First-principles data

compound	symmetry	case	theory	remark	result
monoclinic hafnium(IV) oxide	P21/c	Lu(Hf)–Sc(Hf) pair	HSE	the host may rearrange around Lu_Hf–Sc_Hf(+2); the host may rearrange around Sc_Hf(+1)	association energy (positive = bound) for Fermi level at the host's own trapped hole's level 0.91 eV
wurtzite GaN	P63mc	P on N's site next to interstitial N	HSE	P_N–N_i(+3) has rearranged away from the named sites	association energy (positive = bound) for (P(N)-N(i))^3+ formed from P(N)^+ + N(i)^2+ 2.77 eV
monoclinic gallium sesquioxide	-	C(O)–In(Ga) pair	HSE	C_O–In_Ga(+4) may not be converged; C_O(+5) may not be converged	association energy (positive = bound) for Fermi level at the host's own trapped hole's level -0.75 eV
theta-aluminum(III) oxide	-	Ga(Al)–V(Al) pair	HSE	v_Al(+2) can rearrange into a lower defect; the host may rearrange around v_Al(+2)	association energy (positive = bound) for Fermi energy at the valence band edge -0.77 eV
α-quartz silicon(IV) oxide	-	F(O)–V(Si) pair	r²SCAN	F_O–v_Si(-3) may not be converged; the host may rearrange around v_Si(-2)	association energy (positive = bound) for (F(O)-V(Si))^3- formed from F(O)^- + V(Si)^2- 6.16 eV
monoclinic ZrO2	P21/c	Sr on Zr's site next to a vacancy of O	HSE	the host may rearrange around Sr_Zr–v_O(+2); the host may rearrange around Sr_Zr(0)	association energy (positive = bound) for (Sr(Zr)-V(O))^2+ formed from Sr(Zr)^0 + V(O)^2+ 0.92 eV
HfZrO4	Pc	Ta on Hf's site next to Y on Zr's site, an ordered alloy	HSE	-	association energy (positive = bound) for (Ta(Hf)-Y(Zr))^+ formed from Ta(Hf)^+ + Y(Zr)^0 0.14 eV; association energy (positive = bound) for (Ta(Hf)-Y(Zr))^0 formed from Ta(Hf)^+ + Y(Zr)^- 0.26 eV; association energy (positive = bound) for (Ta(Hf)-Y(Zr))^- formed from Ta(Hf)^0 + Y(Zr)^- 0.13 eV
4H-carborundum	-	B(Si)–F(i) pair	r²SCAN	B_Si–F_i can rearrange into a lower defect	association energy (positive = bound) for (B(Si)-F(i))^0 formed from B(Si)^- + F(i)^+ 1.93 eV; association energy (positive = bound) for (B(Si)-F(i))^2- formed from B(Si)^- + F(i)^- -0.57 eV
h-boron nitride	-	V(B)–V(N) pair	HSE	v_B can rearrange into a lower defect	association energy (positive = bound) for (V(B)-V(N))^0 formed from V(B)^- + V(N)^+ 4.68 eV; association energy (positive = bound) for (V(B)-V(N))^- formed from V(B)^- + V(N)^0 5.98 eV